Relaxed structures from a DFT study of RuCp2 adsorbed on bare Pt(111)

They can include metastable forms and reference structures, such as a clean host or a free molecule. Learned potentials proposed many of the starting structures, and made any amorphous part.

A slab (C10H10Pt64Ru), relaxed in r2SCAN+rVV10 with the first 32 atoms held:
85
Lattice="11.1024 0 0 -5.5512 9.615 0 0 0 28" pbc="T T F"
Pt 0 1.603 5
Pt 2.776 1.603 5
Pt 5.551 1.603 5
Pt 8.327 1.603 5
Pt -1.388 4.006 5
Pt 1.388 4.006 5
Pt 4.163 4.006 5
Pt 6.939 4.006 5
Pt -2.776 6.41 5
Pt 0 6.41 5
Pt 2.776 6.41 5
Pt 5.551 6.41 5
Pt -4.163 8.814 5
Pt -1.388 8.814 5
Pt 1.388 8.814 5
Pt 4.163 8.814 5
Pt 1.388 0.801 7.266
Pt 4.163 0.801 7.266
Pt 6.939 0.801 7.266
Pt 9.715 0.801 7.266
Pt 0 3.205 7.266
Pt 2.776 3.205 7.266
Pt 5.551 3.205 7.266
Pt 8.327 3.205 7.266
Pt -1.388 5.609 7.266
Pt 1.388 5.609 7.266
Pt 4.163 5.609 7.266
Pt 6.939 5.609 7.266
Pt -2.776 8.012 7.266
Pt 0 8.012 7.266
Pt 2.776 8.012 7.266
Pt 5.551 8.012 7.266
Pt 1.374 2.4 9.476
Pt 4.152 2.402 9.493
Pt 6.938 2.4 9.518
Pt 9.696 2.398 9.511
Pt 0.001 4.843 9.534
Pt 2.776 4.829 9.516
Pt 5.541 4.817 9.503
Pt 8.317 4.817 9.497
Pt 6.93 7.21 9.504
Pt -2.793 9.601 9.498
Pt -0.005 9.614 9.517
Pt 2.773 9.596 9.525
Pt 5.523 9.584 9.522
Pt -1.357 7.202 9.573
Pt 1.386 7.213 9.562
Pt 4.13 7.205 9.567
Pt 1.381 3.936 11.72
Pt -1.42 4.013 11.746
Pt -0.009 1.587 11.754
Pt 2.75 1.594 11.791
Pt 5.499 1.633 11.798
Pt 8.292 1.599 11.822
Pt 4.166 3.989 11.782
Pt 6.918 4.024 11.785
Pt -2.818 6.417 11.794
Pt 5.547 6.416 11.814
Pt -4.191 8.809 11.812
Pt -1.453 8.862 11.797
Pt 1.332 8.862 11.813
Pt 2.823 6.382 11.942
Pt 4.151 8.799 11.911
Pt -0.009 6.474 11.975
C 0.868 5.783 13.844
H 8.363 2.963 14.035
H 0.518 4.769 14.017
C 2.312 6.14 13.958
Ru 2.564 9.451 14.002
C 0.092 6.955 14.117
H -0.481 1.518 14.265
H 2.972 5.354 14.319
H -0.949 6.936 14.419
C 8.474 2.041 14.592
C 2.327 7.414 14.745
C 0.999 7.952 14.734
C 9.688 1.314 14.777
C 7.464 1.409 15.38
H 6.435 1.726 15.46
H 0.553 8.541 15.524
H 2.969 7.42 15.619
C 9.465 0.275 15.712
C 8.094 0.345 16.102
H 4.651 9.181 16.056
H 2.062 9.311 16.817

A slab (C10H10Pt64Ru), relaxed in r2SCAN+rVV10 with the first 32 atoms held:
85
Lattice="11.1024 0 0 -5.5512 9.615 0 0 0 28" pbc="T T F"
Pt 0 1.603 5
Pt 2.776 1.603 5
Pt 5.551 1.603 5
Pt 8.327 1.603 5
Pt -1.388 4.006 5
Pt 1.388 4.006 5
Pt 4.163 4.006 5
Pt 6.939 4.006 5
Pt -2.776 6.41 5
Pt 0 6.41 5
Pt 2.776 6.41 5
Pt 5.551 6.41 5
Pt -4.163 8.814 5
Pt -1.388 8.814 5
Pt 1.388 8.814 5
Pt 4.163 8.814 5
Pt 1.388 0.801 7.266
Pt 4.163 0.801 7.266
Pt 6.939 0.801 7.266
Pt 9.715 0.801 7.266
Pt 0 3.205 7.266
Pt 2.776 3.205 7.266
Pt 5.551 3.205 7.266
Pt 8.327 3.205 7.266
Pt -1.388 5.609 7.266
Pt 1.388 5.609 7.266
Pt 4.163 5.609 7.266
Pt 6.939 5.609 7.266
Pt -2.776 8.012 7.266
Pt 0 8.012 7.266
Pt 2.776 8.012 7.266
Pt 5.551 8.012 7.266
Pt 5.529 0.006 9.503
Pt 8.278 0.046 9.525
Pt 11.073 0.006 9.506
Pt 1.339 2.379 9.543
Pt 4.159 2.38 9.503
Pt 5.566 4.742 9.524
Pt -0.024 4.794 9.503
Pt 2.76 4.78 9.494
Pt -1.434 7.181 9.545
Pt 1.356 7.212 9.494
Pt 4.133 7.194 9.456
Pt 6.93 7.182 9.507
Pt -2.79 9.606 9.497
Pt 9.687 2.395 9.569
Pt 8.305 4.788 9.57
Pt 6.975 2.424 9.692
Pt 5.437 6.397 11.685
Pt 4.094 8.723 11.687
Pt -4.202 8.791 11.741
Pt 2.74 1.574 11.792
Pt 5.502 1.574 11.828
Pt -1.359 4.022 11.819
Pt 1.357 3.988 11.793
Pt 4.088 3.959 11.779
Pt -0.031 6.392 11.794
Pt 2.701 6.367 11.786
Pt -1.43 8.796 11.792
Pt 1.31 8.773 11.781
Pt -0.026 1.571 11.924
Pt -2.816 6.402 11.93
Pt 8.309 1.52 12.103
Pt 6.857 4.031 12.096
C -0.536 1.27 13.904
H 5.6 5.489 13.903
C -3.347 6.11 13.908
H 3.399 9.33 13.918
C 9.125 0.797 13.961
C 6.625 5.099 13.951
Ru 8.646 3.394 14.058
H 0.206 0.516 14.202
H -3.631 7.131 14.202
C -0.555 2.473 14.785
C -2.325 5.491 14.8
H 0.321 3.086 14.953
H -1.36 5.946 14.985
C 8.505 1.497 15.1
C 6.91 4.205 15.085
H 7.569 1.185 15.543
H 6.17 3.542 15.513
C 9.49 2.318 15.721
C 8.103 4.647 15.724
H 9.452 2.724 16.718
H 8.421 4.402 16.724

A slab (C10H10Pt64Ru), relaxed in r2SCAN+rVV10 with the first 32 atoms held:
85
Lattice="11.1024 0 0 -5.5512 9.615 0 0 0 28" pbc="T T F"
Pt 0 1.603 5
Pt 2.776 1.603 5
Pt 5.551 1.603 5
Pt 8.327 1.603 5
Pt -1.388 4.006 5
Pt 1.388 4.006 5
Pt 4.163 4.006 5
Pt 6.939 4.006 5
Pt -2.776 6.41 5
Pt 0 6.41 5
Pt 2.776 6.41 5
Pt 5.551 6.41 5
Pt -4.163 8.814 5
Pt -1.388 8.814 5
Pt 1.388 8.814 5
Pt 4.163 8.814 5
Pt 1.388 0.801 7.266
Pt 4.163 0.801 7.266
Pt 6.939 0.801 7.266
Pt 9.715 0.801 7.266
Pt 0 3.205 7.266
Pt 2.776 3.205 7.266
Pt 5.551 3.205 7.266
Pt 8.327 3.205 7.266
Pt -1.388 5.609 7.266
Pt 1.388 5.609 7.266
Pt 4.163 5.609 7.266
Pt 6.939 5.609 7.266
Pt -2.776 8.012 7.266
Pt 0 8.012 7.266
Pt 2.776 8.012 7.266
Pt 5.551 8.012 7.266
Pt 0 0.003 9.509
Pt 2.775 -0.001 9.512
Pt 5.55 0 9.51
Pt 8.328 0 9.509
Pt -1.385 2.402 9.509
Pt 1.385 2.402 9.508
Pt 4.161 2.405 9.509
Pt 6.943 2.404 9.508
Pt -2.774 4.804 9.508
Pt 0 4.808 9.512
Pt 2.776 4.804 9.509
Pt 5.552 4.807 9.511
Pt -4.165 7.213 9.508
Pt -1.386 7.213 9.513
Pt 1.388 7.209 9.509
Pt 4.166 7.214 9.509
Pt 0 1.602 11.797
Pt 2.771 1.612 11.795
Pt 5.553 1.618 11.783
Pt 8.331 1.607 11.796
Pt -1.391 3.998 11.795
Pt 1.394 3.997 11.795
Pt 4.167 4.007 11.797
Pt 6.939 4.005 11.797
Pt -2.788 6.402 11.777
Pt 0.007 6.393 11.795
Pt 2.791 6.402 11.783
Pt 5.551 6.408 11.797
Pt -4.173 8.814 11.795
Pt -1.402 8.828 11.796
Pt 1.403 8.821 11.782
Pt 4.171 8.813 11.796
H 0.43 5.725 14.615
H -2.097 6.699 14.557
C 0.15 6.769 14.586
C -1.19 7.286 14.596
C 1.054 7.884 14.649
C -1.111 8.719 14.589
H -1.949 9.401 14.621
H 6.213 0.48 14.678
H 2.132 7.822 14.676
C 0.276 9.087 14.656
Ru -0.208 7.915 16.427
H 0.354 5.668 18.201
H -2.165 6.63 18.175
C 0.073 6.709 18.219
C -1.262 7.219 18.203
C -1.188 8.645 18.231
H -2.027 9.323 18.222
H 6.127 0.41 18.285
C 0.971 7.819 18.255
H 2.048 7.763 18.271
C 0.191 9.017 18.261

A slab (C10H10Pt64Ru), relaxed in r2SCAN+rVV10 with the first 32 atoms held:
85
Lattice="11.1024 0 0 -5.5512 9.615 0 0 0 28" pbc="T T F"
Pt 0 1.603 5
Pt 2.776 1.603 5
Pt 5.551 1.603 5
Pt 8.327 1.603 5
Pt -1.388 4.006 5
Pt 1.388 4.006 5
Pt 4.163 4.006 5
Pt 6.939 4.006 5
Pt -2.776 6.41 5
Pt 0 6.41 5
Pt 2.776 6.41 5
Pt 5.551 6.41 5
Pt -4.163 8.814 5
Pt -1.388 8.814 5
Pt 1.388 8.814 5
Pt 4.163 8.814 5
Pt 1.388 0.801 7.266
Pt 4.163 0.801 7.266
Pt 6.939 0.801 7.266
Pt 9.715 0.801 7.266
Pt 0 3.205 7.266
Pt 2.776 3.205 7.266
Pt 5.551 3.205 7.266
Pt 8.327 3.205 7.266
Pt -1.388 5.609 7.266
Pt 1.388 5.609 7.266
Pt 4.163 5.609 7.266
Pt 6.939 5.609 7.266
Pt -2.776 8.012 7.266
Pt 0 8.012 7.266
Pt 2.776 8.012 7.266
Pt 5.551 8.012 7.266
Pt 11.085 0.002 9.512
Pt 1.384 2.407 9.544
Pt 4.147 2.386 9.52
Pt 6.922 2.396 9.503
Pt 9.699 2.421 9.546
Pt -2.763 4.787 9.546
Pt 2.769 4.793 9.515
Pt 5.55 4.809 9.493
Pt -4.159 7.224 9.514
Pt -1.364 7.181 9.546
Pt 1.364 7.178 9.54
Pt 4.158 7.203 9.499
Pt -2.778 9.608 9.528
Pt -0.001 9.601 9.506
Pt 2.765 9.594 9.5
Pt -0.012 4.784 9.552
Pt 8.26 1.526 11.774
Pt -0.053 1.56 11.778
Pt 5.538 1.561 11.809
Pt 4.185 3.981 11.794
Pt 6.884 3.982 11.79
Pt -2.827 6.426 11.76
Pt 2.808 6.399 11.785
Pt 5.54 6.395 11.8
Pt -4.181 8.828 11.835
Pt -1.374 8.774 11.79
Pt 1.369 8.768 11.806
Pt 4.123 8.767 11.813
Pt 2.808 1.593 11.874
Pt 1.455 3.995 11.86
Pt 0.026 6.335 11.946
Pt -1.469 3.906 11.959
Ru 1.149 1.006 13.903
C 1.071 4.277 13.879
C -1.247 4.781 13.943
C 0.082 5.425 13.855
C -1.101 3.37 14.067
H -2.143 5.326 14.219
H -3.266 7.874 14.244
H 9.196 2.728 14.404
C 0.334 3.043 14.364
H 2.025 4.486 14.362
H 0.285 6.279 14.505
C -3.581 8.74 14.81
H 3.833 0.348 14.911
H 5.33 8.372 15.092
C 2.793 0.225 15.175
C -4.915 9.006 15.259
H 0.411 3.017 15.459
C 1.994 1.152 15.904
C 0.658 0.626 15.97
H 2.342 2.083 16.321
H -0.191 1.086 16.452

A slab (C10H10Pt64Ru), relaxed in r2SCAN+rVV10 with the first 32 atoms held:
85
Lattice="11.1024 0 0 -5.5512 9.615 0 0 0 28" pbc="T T F"
Pt 0 1.603 5
Pt 2.776 1.603 5
Pt 5.551 1.603 5
Pt 8.327 1.603 5
Pt -1.388 4.006 5
Pt 1.388 4.006 5
Pt 4.163 4.006 5
Pt 6.939 4.006 5
Pt -2.776 6.41 5
Pt 0 6.41 5
Pt 2.776 6.41 5
Pt 5.551 6.41 5
Pt -4.163 8.814 5
Pt -1.388 8.814 5
Pt 1.388 8.814 5
Pt 4.163 8.814 5
Pt 1.388 0.801 7.266
Pt 4.163 0.801 7.266
Pt 6.939 0.801 7.266
Pt 9.715 0.801 7.266
Pt 0 3.205 7.266
Pt 2.776 3.205 7.266
Pt 5.551 3.205 7.266
Pt 8.327 3.205 7.266
Pt -1.388 5.609 7.266
Pt 1.388 5.609 7.266
Pt 4.163 5.609 7.266
Pt 6.939 5.609 7.266
Pt -2.776 8.012 7.266
Pt 0 8.012 7.266
Pt 2.776 8.012 7.266
Pt 5.551 8.012 7.266
Pt 1.377 2.39 9.499
Pt 4.14 2.424 9.518
Pt 6.922 2.398 9.491
Pt 9.71 2.393 9.499
Pt -0.007 4.79 9.501
Pt 5.517 4.818 9.52
Pt 8.312 4.804 9.501
Pt -1.404 7.204 9.491
Pt 6.902 7.202 9.515
Pt -2.79 9.608 9.496
Pt 0.018 9.575 9.521
Pt 2.771 9.593 9.523
Pt 5.511 9.583 9.543
Pt 2.758 4.832 9.575
Pt 1.401 7.183 9.564
Pt 4.125 7.201 9.601
Pt -0.017 1.586 11.795
Pt 2.744 1.562 11.798
Pt 5.518 1.565 11.75
Pt 8.311 1.612 11.759
Pt 1.328 3.936 11.809
Pt -1.425 3.979 11.791
Pt 4.13 3.959 11.846
Pt 6.912 3.995 11.751
Pt -2.814 6.409 11.786
Pt -0.097 6.37 11.75
Pt -4.179 8.803 11.805
Pt -1.413 8.796 11.783
Pt 5.548 6.436 11.852
Pt 1.4 8.81 11.865
Pt 4.164 8.82 11.938
Pt 2.648 6.291 12.095
C 2.075 8.444 13.778
C 3.564 8.705 13.931
H 7.157 3.718 13.997
C 1.952 6.972 14.01
Ru 4.562 5.501 14.062
H 0.962 6.559 14.195
H 9.388 0.071 14.323
H 4.828 2.412 14.286
H 1.422 9.078 14.391
C 6.315 4.044 14.604
C 5.097 3.333 14.786
C 4.085 7.572 14.759
C 3.021 6.627 14.961
C 6.28 5.219 15.408
H 7.065 5.956 15.489
H 4.838 7.805 15.502
C 4.309 4.033 15.734
H 2.749 6.176 15.91
H 3.338 3.733 16.093
C 5.056 5.183 16.14
H 4.745 5.912 16.873

A slab (C10H10Pt64Ru), relaxed in rev-vdW-DF2 with the first 32 atoms held:
85
Lattice="11.1835 0 0 -5.5917 9.6852 0 0 0 28.2044" pbc="T T F"
Pt 0 1.615 5.037
Pt 2.796 1.615 5.037
Pt 5.591 1.615 5.037
Pt 8.388 1.615 5.037
Pt -1.398 4.035 5.037
Pt 1.398 4.035 5.037
Pt 4.193 4.035 5.037
Pt 6.99 4.035 5.037
Pt -2.796 6.457 5.037
Pt 0 6.457 5.037
Pt 2.796 6.457 5.037
Pt 5.592 6.457 5.037
Pt -4.193 8.878 5.037
Pt -1.398 8.878 5.037
Pt 1.398 8.878 5.037
Pt 4.193 8.878 5.037
Pt 1.398 0.807 7.319
Pt 4.193 0.807 7.319
Pt 6.99 0.807 7.319
Pt 9.786 0.807 7.319
Pt 0 3.228 7.319
Pt 2.796 3.228 7.319
Pt 5.592 3.228 7.319
Pt 8.388 3.228 7.319
Pt -1.398 5.65 7.319
Pt 1.398 5.65 7.319
Pt 4.193 5.65 7.319
Pt 6.99 5.65 7.319
Pt -2.796 8.07 7.319
Pt 0 8.07 7.319
Pt 2.796 8.07 7.319
Pt 5.592 8.07 7.319
Pt 11.169 0.003 9.581
Pt 1.396 2.425 9.611
Pt 4.178 2.404 9.591
Pt 6.973 2.414 9.572
Pt 9.771 2.439 9.611
Pt -2.783 4.823 9.614
Pt -0.011 4.819 9.617
Pt 2.791 4.83 9.582
Pt 5.592 4.843 9.563
Pt -1.374 7.234 9.613
Pt 1.377 7.232 9.607
Pt -4.189 7.277 9.582
Pt 4.191 7.257 9.568
Pt -2.797 9.681 9.598
Pt -0.001 9.672 9.576
Pt 2.787 9.666 9.569
Pt -2.842 6.474 11.844
Pt 8.323 1.542 11.857
Pt -0.051 1.577 11.859
Pt 5.58 1.575 11.892
Pt 1.468 4.024 11.936
Pt 4.218 4.012 11.877
Pt 6.938 4.013 11.873
Pt 2.831 6.449 11.865
Pt 5.584 6.444 11.881
Pt -1.381 8.839 11.873
Pt 1.381 8.835 11.888
Pt 4.157 8.835 11.893
Pt -4.209 8.894 11.914
Pt 2.829 1.605 11.967
Pt -1.476 3.941 12.039
Pt 0.03 6.382 12.021
C 0.09 5.459 13.944
Ru 1.153 1.022 13.991
C 1.081 4.31 13.969
C -1.243 4.816 14.036
C -1.096 3.399 14.16
H -2.143 5.365 14.321
H -3.322 7.934 14.354
H 9.278 2.753 14.505
C 0.343 3.073 14.453
H 2.042 4.521 14.454
H 0.296 6.323 14.593
C -3.643 8.81 14.915
H 3.83 0.335 15.054
H 5.33 8.452 15.164
C 2.776 0.221 15.298
C -4.988 9.086 15.344
H 0.427 3.041 15.555
C 1.969 1.156 16.017
C 0.623 0.64 16.058
H -0.236 1.106 16.535
H 2.322 2.088 16.451

A slab (C10H10Pt64Ru), relaxed in vdW-DF2 with the first 32 atoms held:
85
Lattice="11.6431 0 0 -5.8215 10.0832 0 0 0 29.3636" pbc="T T F"
Pt 0 1.681 5.243
Pt 2.911 1.681 5.243
Pt 5.821 1.681 5.243
Pt 8.732 1.681 5.243
Pt -1.456 4.201 5.243
Pt 1.456 4.201 5.243
Pt 4.366 4.201 5.243
Pt 7.277 4.201 5.243
Pt -2.911 6.722 5.243
Pt 0 6.722 5.243
Pt 2.911 6.722 5.243
Pt 5.821 6.722 5.243
Pt -4.366 9.243 5.243
Pt -1.456 9.243 5.243
Pt 1.456 9.243 5.243
Pt 4.366 9.243 5.243
Pt 1.456 0.84 7.62
Pt 4.366 0.84 7.62
Pt 7.277 0.84 7.62
Pt 10.188 0.84 7.62
Pt 0 3.361 7.62
Pt 2.911 3.361 7.62
Pt 5.821 3.361 7.62
Pt 8.732 3.361 7.62
Pt -1.456 5.882 7.62
Pt 1.456 5.882 7.62
Pt 4.366 5.882 7.62
Pt 7.277 5.882 7.62
Pt -2.911 8.402 7.62
Pt 0 8.402 7.62
Pt 2.911 8.402 7.62
Pt 5.821 8.402 7.62
Pt 5.821 5.027 9.949
Pt 4.357 7.535 9.947
Pt 11.618 0.002 9.971
Pt 1.438 2.513 10.032
Pt 4.343 2.483 9.985
Pt 7.259 2.498 9.965
Pt 10.168 2.54 10.034
Pt -0.008 4.993 10.016
Pt 2.896 4.997 9.978
Pt 8.751 5.002 10.019
Pt -1.425 7.505 10.009
Pt 1.422 7.502 10.004
Pt -4.363 7.571 9.969
Pt 2.895 10.048 9.953
Pt -2.919 10.073 9.991
Pt -0.006 10.053 9.962
Pt -2.981 6.724 12.318
Pt -0.122 1.535 12.393
Pt 8.627 1.531 12.368
Pt 5.804 1.588 12.399
Pt 4.41 4.131 12.381
Pt 7.212 4.143 12.37
Pt 2.96 6.673 12.351
Pt 5.812 6.67 12.379
Pt 1.415 9.14 12.386
Pt 4.295 9.123 12.384
Pt -4.391 9.248 12.41
Pt -1.443 9.156 12.357
Pt 2.949 1.653 12.488
Pt 1.568 4.17 12.48
Pt 0.018 6.571 12.537
Pt -1.554 3.986 12.571
Ru 1.239 1.139 14.548
C 0.076 5.618 14.508
C 1.107 4.5 14.556
C -1.239 4.941 14.65
C -1.057 3.549 14.843
H -2.151 5.474 14.883
H 2.053 4.746 15.031
H -3.477 8.392 15.007
C 0.401 3.251 15.066
H 0.265 6.499 15.122
H 9.803 2.892 15.195
C -3.799 9.261 15.555
H 3.914 0.347 15.788
H 5.634 8.918 15.781
C 2.859 0.251 15.99
C -5.15 9.542 15.969
H 0.56 3.168 16.145
C 0.69 0.689 16.695
C 2.047 1.186 16.697
H -0.162 1.156 17.163
H 2.395 2.097 17.155
